Simulation summary

Q: What does r2SCAN on r2SCAN+rVV10 geometries give for a surface O atom (bonded to 2 Si, and to Al of the adsorbate; 0.4 Å below the adsorbate-free surface's top heavy atom) beside intact adsorbed AlMe3 on dried amorphous SiO₂ surface with strained, exposed Si and a free OH density of 1.4 nm⁻² (at a coverage of 0.69/nm²) (remark: one small patch, and a learned potential made the glass; the surface is metastable, as it has a lower form; partly dissociated, with a bond stretched by over 18%; at best metastable, as a reacted form is lower)?
A: The Bader charge of O (ground state) is -1.66 e and the Bader charge of O (with the core hole, counting its charge) is -0.97 e.